Calculated properties

At the r²SCAN+rVV10 on rescaled r²SCAN geometries level, an Ar interstitial defect in RhSi (space group #62) (other low-energy position, Ar in place of a host Si pushed off-site, Ar neighbors Rh ×6 and Si ×1, Ar offset 0.51 Å from the nearest regular Si lattice site) (remark: not checked against measurements; the small cell strains the interstitial, raising its energy) shows a relative energy (above r2SCAN's most stable site, which has Ar next to 4 Rh and 3 Si, host Si displaced off the lattice sites; without zero-point energy) of 0.15 eV. At the rev-vdW-DF2 level, the band of the Si-H stretch of SiH bonded to three Si (mixed with the Ge-H stretch of GeH3 bonded to Si; 3 modes per cell) at the reacting site after the step Ge2H6(g) → GeH3* + GeH3* (at two bonded surface atoms (bare Si and bare Ge)) on otherwise hydrogen-terminated Si(110) surface (1.3 nm² per periodic cell) (remark: the product may have lower forms) shows a mean length of the stretching bonds of 1.504 Å. At the detailed balance with unit sticking on rev-vdW-DF2 level, AlCl2I adsorbed on Al-terminated D023-ZrAl3(110) (remark: this method missed its lab check on binding energies) shows a log10 of the desorption rate constant in s⁻¹ (200 °C) of -7.2, a log10 of the desorption rate constant in s⁻¹ (300 °C) of -3.0 and a log10 of the desorption rate constant in s⁻¹ (400 °C) of -0.1. At the PBEsol on HSE06 geometries level, substitutional La on the Hf site paired with substitutional W on the Hf site in monoclinic HfO2 (charge -2, spin 3/2, about C1 symmetry, nucleus: W with 6 O at 2.03 to 2.20 Å, part of the defect and with the most spin) (remark: transition-metal guests' couplings missed their lab check; the orbital term is left out, and may be large; the isotropic part lacks core polarization) shows an axial ¹⁸³W hyperfine coupling b (A∥ = a + 2b) of 2.23 MHz. At the binary-encounter-Bethe (BEB) theory on G0W0 levels//ωB97X-D3(BJ) level, gaseous SF3Cl (name: chlorotrifluorosulfur) (remark: not checked against measurements) shows an electron-impact ionization rate coefficient (Maxwellian electrons, kT = 2 eV) of 5.6e-17 m³/s, an electron-impact ionization rate coefficient (Maxwellian electrons, kT = 3 eV) of 7.1e-16 m³/s, an electron-impact ionization rate coefficient (Maxwellian electrons, kT = 5 eV) of 6.7e-15 m³/s and an electron-impact ionization rate coefficient (Maxwellian electrons, kT = 10 eV) of 4.6e-14 m³/s. According to r²SCAN+rVV10, an isolated slab with 6 metal-atom layers built from bulk P42/nmc Hf0.5Zr0.5O2 in the (110) orientation (planes indexed in a 3.6 × 3.6 × 5.2 Å lattice, alternating hafnium and zirconium planes, 2 Cl replacing oxygen at each of 1 site(s) per 26 Å² per face) (remark: not checked against measurements; the film left that phase as it relaxed, and what it became depends on the search; the k-mesh can miss a band edge) has an ionisation energy (face with the higher vacuum level) of 8.35 eV, an ionisation energy (face with the lower vacuum level) of 8.24 eV, an electron affinity (face with the higher vacuum level) of 5.02 eV and an electron affinity (face with the lower vacuum level) of 4.92 eV. At the G0W0@ωB97X-D3(BJ)//ωB97X-D3(BJ) level, gaseous RuH(PF3)2 (name: hydridobis(trifluorophosphine)ruthenium) (remark: not checked against measurements) shows a binding energy of occupied level 1 (counted from the highest, with levels of like energy grouped) of 7.6 eV, a binding energy of occupied level 2 (counted from the highest, with levels of like energy grouped) of 9.2 eV, a binding energy of occupied level 3 (counted from the highest, with levels of like energy grouped) of 9.5 eV, a binding energy of occupied level 4 (counted from the highest, with levels of like energy grouped) of 9.8 eV, a binding energy of occupied level 5 (counted from the highest, with levels of like energy grouped) of 10.1 eV and a binding energy of occupied level 6 (counted from the highest, with levels of like energy grouped) of 12.3 eV. According to rev-vdW-DF2, an ordered monolayer of the thiol C6H5F9S (R-SH → RS* + ½ H2, R = 1H,1H,2H,2H-perfluorohexyl) on adsorbate-free Cu(100) surface (molecules packed at 3.16 per nm², 1 to a cell) (remark: this kind of calculation missed its lab check; without the metal adatoms that real thiolates bind; such changes were mostly too negative) has a change in work function on coating of 0.11 eV. At the HSE06 on r²SCAN geometries level, an H atom (neighbours Zn at 1.59 Å (which has 3 O), Zn at 1.72 Å (3 O); nearest O at 2.42 and 2.46 Å) at interstitial H (charge -1; as H on metal; nearest metals Zn at 1.6 Å, Zn at 1.7 Å, In at 3.0 Å, Zn at 3.0 Å and In at 3.1 Å) in a-InZnO (In:Zn = 1:3) (remark: such values missed their lab check, which had only other elements; a learned potential made the glass; the structure isn't a minimum in HSE06; usually not the lowest form at this charge; the sign means little, as η is near 1) shows a quadrupole coupling C_Q of ²H of 0.049 MHz and a field-gradient asymmetry η of 0.95. At the harmonic transition-state theory on optB88-vdW//rev-vdW-DF2 level, the reaction AlH(N(CH3)3)* → Al(N(CH3)3)* + H* on Al-terminated Ni2Al3(10-11) (remark: the same calculation in rev-vdW-DF2 missed its lab check on barriers) shows a log10 of the forward rate constant in s⁻¹ (200 °C) of 10.3, a log10 of the forward rate constant in s⁻¹ (300 °C) of 10.8, a log10 of the forward rate constant in s⁻¹ (400 °C) of 11.1 and a log10 of the backward rate constant in s⁻¹ (300 °C, per site at unit coverages) of 7.7. According to transition-state theory on r²SCAN+rVV10, the etch step (*O)2SiF2 + HF(g) → (*O)SiF3 + *OH (HF breaking the Si-O back bond; once the site has reacted with 1 HF) on α-cristobalite SiO2(101) with 4.9 NH2 per nm² (A_cell = 1.63 nm²) (remark: this method missed its lab check on barriers; the surface is metastable, as it has a lower form) has a log10 of the rate of crossing the barrier in s⁻¹ (from the gas at 1 Torr, per free site, 250 °C) of -4.7, a log10 of the rate of crossing the barrier in s⁻¹ (from the gas at 1 Torr, per free site, 600 °C) of -2.1, a log10 of the rate constant of crossing the barrier in s⁻¹ (from the adsorbed state, 25 °C) of -9.7, a log10 of the rate constant of crossing the barrier in s⁻¹ (from the adsorbed state, 250 °C) of -0.3 and a log10 of the rate constant of crossing the barrier in s⁻¹ (from the adsorbed state, 600 °C) of 4.7. At the HISS + one-dimensional multiphonon theory with HSE06 coupling level, substitutional Mn on the Ti site in anatase TiO2 (N↑ − N↓ equivalent to 3 μB at q = 0 and 4 μB at q = -1) (remark: other routes probably dominate; such values missed their lab check badly, and real capture can be far faster) shows a direct multiphonon capture cross-section at 300 K (electron capture at charge 0) of 1.8e-20 cm². According to r²SCAN+rVV10, an S atom (bonded to H and C, and to 2 Rh of the surface) of intact adsorbed MeSH on bare Rh(111) slab (1.01 nm⁻² coverage) (remark: at best metastable, as a reacted form is lower) has a bond length S-H of 1.36 Å, a bond length S-C of 1.82 Å, a bond length S-Rh (to the surface) of 2.24 Å and a height above the adsorbate-free surface's top heavy atom of 1.9 Å. According to r2SCAN, Al on Zn's site in wurtzite ZnO (space group P63mc) (charge +1, C3v symmetry, local vibrational mode: the 2nd highest of 5, mainly a stretch of O-Al) (remark: its lab check passed, but had no case like this) has a harmonic wavenumber of 685 cm-1 and a harmonic wavenumber (¹⁸O in place of ¹⁶O at an O 1.79 Å from the defect's Al) of 675 cm-1. According to HSE06, substitutional Bi on the Si site in Si2CN4 (space group #41) (using elemental reference phases for the atomic chemical potentials) (remark: not checked against measurements) has a formation energy with Fermi level in mid gap of 5.24 eV, a most stable charge with Fermi level in mid gap of -1 e, a formation energy with Fermi level at valence band top (charge +1) of 5.98 eV, a formation energy with Fermi level at valence band top (charge 0) of 6.77 eV, a formation energy with Fermi level at valence band top (charge -1) of 8.13 eV and a formation energy with Fermi level at valence band top (charge -2) of 13.27 eV. According to LC-ωPBE-D3(BJ)/SMD//B3LYP-D4, the aqueous cleavage of the Si-Si bond of Si(OH)3-Si(SiH3)(GeH3)2 (a cluster model of SiGe) by HF (3 further explicit waters, etchant at 1 mol/L, associative path) (remark: this method missed its lab check) has a Gibbs energy of the reactant complex relative to the separated reactants (25 °C) of 13.6 kJ/mol, a Gibbs energy of the first transition state relative to the separated reactants (Si-F forms and H transfer, 25 °C) of 55.5 kJ/mol, a Gibbs energy of the first intermediate relative to the separated reactants (adduct, 25 °C) of 43.0 kJ/mol, a Gibbs energy of the second transition state relative to the separated reactants (Si-Si breaks, 25 °C) of 74.4 kJ/mol, a Gibbs energy of the second intermediate relative to the separated reactants (with the bond broken and a new group on the center, 25 °C) of 58.0 kJ/mol and a Gibbs energy of the product complex relative to the separated reactants (25 °C) of -86.0 kJ/mol. At the HSE06 on r²SCAN+rVV10 geometries level, monoclinic ZrO2, space group P21/c, with Sr on 6.25% and Nb on 12.5% of cation sites (unstressed, disorder represented by a single Zr26Nb4Sr2O64 quasirandom cell) (remark: not checked against measurements) shows an energy relative to the polar Pca21 phase of -66.8 meV per formula unit. According to ωB97M-V//ωB97X-D3(BJ), the gas-phase abstraction SiH(CH3)3 + Cl → SiH(CH2)(CH3)2 + HCl has a Eckart tunneling factor at the highest transition state (100 °C) of 1, a Eckart tunneling factor at the highest transition state (200 °C) of 1, a Eckart tunneling factor at the highest transition state (300 °C) of 1 and a Eckart tunneling factor at the highest transition state (400 °C) of 1. According to LAK with a full core hole on r²SCAN geometries, the mean spectrum of 64 random O atoms in amorphous In-Ga-Zn oxide (In:Ga:Zn = 3:2:1) (defect-free, 1 eV broadening, energy scale calibrated to ZnO's measured peak) (remark: not checked against measurements; a learned potential made the glass) has a peak cross-section of the O K-edge absorption (the only peak) of 0.89 Mb. At the RPBE//rev-vdW-DF2 level, atomic I adsorbate on Si-terminated TaSi2(10-12) with a preadsorbed Si density of 15.7 per nm² (slab cell with a surface area of 1.53 nm²) (remark: the same calculation in rev-vdW-DF2 missed its lab check on clean surfaces; the surface itself rearranges; the layer rearranges into a lower form than its reference; the layer is metastable) shows an adsorption energy (negative if bound) of -2.06 eV and a change in adsorption energy from the clean surface (positive if weaker) of -0.03 eV. According to HSE06 on r²SCAN geometries, an O atom (bonded to 2 In and 2 Zn; 2.61 Å from the defect) (the lower in coupling of 2 such) at interstitial H (charge -1; as H on metal; nearest metals In at 1.9 Å, In at 2.0 Å, Zn at 2.3 Å, Zn at 2.8 Å and In at 3.2 Å) in amorphous In-Ga-Zn-O (In:Ga:Zn = 3:1:2) (remark: such values missed their lab check; a learned potential made the glass; usually not the lowest form at this charge) has a quadrupole coupling C_Q of ¹⁷O of -2.08 MHz. At the r2SCAN level, an In atom (bonded to 6 O; to 5 O without the defect; 3.66 Å from the defect) at an O vacancy (charge 0; the missing O was bonded to 4 Zn; nearest metals Zn at 1.5 Å, Zn at 1.6 Å, Zn at 1.7 Å, Zn at 2.9 Å and Zn at 3.2 Å) in amorphous In-Ga-Zn-O (In:Ga:Zn = 5:1:6) (remark: not checked against measurements; a learned potential made the glass; with the core hole its sign may differ) shows an initial-state In 1s binding-energy shift (relative to its element's mean in the defect-free film) of -0.32 eV and an initial-state In 1s binding-energy shift (relative to the same atom without the defect) of -0.17 eV. At the HSE06 ΔSCF on r²SCAN+rVV10 geometries level, an O atom (bonded to H and C; donating an H bond to O) of intact adsorbed acetylacetone (enol) on hydroxylated α-Al2O3(1-102) surface with 4.1 terminal and 4.1 bridging OH groups per nm² (0.82 nm⁻² coverage) (remark: at best metastable, as a reacted form is lower) shows a core-level O 1s binding energy (from the vacuum level of the adsorbate-free surface, calibrated to one measured line) of 538.24 eV and a core-level O 1s binding-energy shift (relative to the substrate's own line) of 2.48 eV. According to r²SCAN+rVV10, the band of the rock of CH3 bonded to N (mixed with the N-C stretch of CH2 bonded to C and N; rock of CH3 bonded to C; the higher in wavenumber of 2 such; 3 modes per cell) at the reacting site after the step O-H* + Hf(NEtMe)4 → O-Hf(NEtMe)3* + HNEtMe on fully passivated Ge(100)-2×1 with one OH on each dimer atom along one side of the row and one H on each along the other (1.3 nm² per periodic cell) (remark: the product may have lower forms) has a share of the named motion in the band of 36 %. At the HSE06 level, Be on Ga's site next to Zn on Ga's site in wurtzite GaN (space group P63mc) (charge -1, spin 1/2, about C1 symmetry, nucleus: Ga with 4 N at 1.93 to 1.96 Å, 1.96 Å from the atom with the most spin) (remark: the isotropic part lacks core polarization) shows an isotropic ⁶⁹Ga hyperfine coupling a of -95.7 MHz and an axial ⁶⁹Ga hyperfine coupling b (A∥ = a + 2b) of 2.63 MHz. According to r²SCAN+rVV10, the reaction PH2C(CH3)3(g) → PHC(CH3)3* + H* (dissociative adsorption; PHC(CH3)3 goes to the In atom and H to the P atom) at two bonded surface atoms (bare In and bare P) on bare InP(111)A(2×2) slab (in-plane supercell area 1.80 nm²) (remark: this method missed its lab check on barriers) has an activation barrier (from the adsorbed state) of 1.11 eV, a transition-state energy (relative to the separated reactants) of 0.27 eV and a reverse barrier of 0.98 eV. At the r²SCAN+rVV10 level, layered hexagonal (held flat) AlN with Li on 12.5% of the cation sites and Si on 25% of the cation sites (stress-free, one quasi-random Al30Si12Li6N48 cell) (remark: not checked against measurements) shows an energy relative to the wurtzite phase of 226.2 meV per formula unit. At the r2SCAN level, polar Pca2₁ ZrO2 with cation-site Al and anion-site Cl fractions of 3.12% and 1.56% respectively (unstressed, disorder represented by a single Zr31AlO63Cl quasirandom cell) shows a mean static permittivity (at fixed strain) of 26.3, a static permittivity along the long axis a (at fixed strain) of 21.2, a static permittivity along b (at fixed strain) of 28.4 and a static permittivity along the polar axis c (at fixed strain) of 29.4. At the PBE0-D3(BJ)//ωB97X-D3(BJ) level, the gas-phase reaction Ir(hfac)(CO) + Si2H6 → Ir(SiH3)2(hfac)(CO) (hfac: hexafluoroacetylacetonate) (remark: the same calculation in ωB97M-V missed its lab check on transition metals' reaction enthalpies) shows a reaction enthalpy at 298 K of -291.3 kJ/mol. According to r2SCAN, an O atom (neighbours Ga at 1.87 Å (which has 4 O), Ga at 1.88 Å (4 O), Ga at 1.97 Å (4 O); 1.99 Å from the defect) at an O vacancy (charge +2; the missing O was bonded to 1 In and 2 Ga; nearest metals Ga at 2.1 Å, Ga at 2.3 Å, In at 2.4 Å, Ga at 3.1 Å and Ga at 3.2 Å) in a-InGaO (In:Ga = 1:5) (remark: not checked against measurements; a learned potential made the glass; includes a lasting rearrangement of the glass; without the cell's charged background, about 0.2 eV higher per unit of positive charge; with the core hole its sign may differ) has an initial-state O 1s binding-energy shift (relative to its element's mean in the defect-free film) of 0.58 eV and an initial-state O 1s binding-energy shift (relative to the same atom without the defect) of 1.04 eV. At the HSE06 level, substitutional S on the N site paired with substitutional Zr on the Al site in wurtzite AlN (charge -1, spin 1/2, about C1 symmetry, nucleus: Al with 3 N at 1.85 to 1.87 Å and 1 S at 2.18 Å, 3.76 Å from the atom with the most spin) (remark: the ground state is unsure; the isotropic part lacks core polarization) shows a principal ²⁷Al hyperfine value (smallest in size) of 31.1 MHz, a principal ²⁷Al hyperfine value (middle in size) of 31.4 MHz and a principal ²⁷Al hyperfine value (largest in size) of 38.6 MHz. According to rev-vdW-DF2, the transition-state structure for N diffusing into the Mo(100) slab (most weakly held atom of an adsorbed N layer, 5.0 atoms per nm² (4 per cell), remainder left on the surface, between the shallow (≤ 2.15 Å) and deeper (2.15–4.3 Å) minima, both lowest-energy sites) has a vibrational frequency of N in the fixed host (lower of two modes across the path) of 527 cm⁻¹ and a vibrational frequency of N in the fixed host (higher of two modes across the path) of 699 cm⁻¹.